| Formula | Space group | Case | Theory | Density of states within about 0.4 eV of the Fermi energy [states/eV per atom] |
|---|---|---|---|---|
| Laves phase Mg2Cu3Si | - | - | TM | 0.232 |
| Sc6O5 | C2/m | neutral Sc vacancy (site 1 of 2), 33-atom cell | r2SCAN meta-GGA | 0.452 |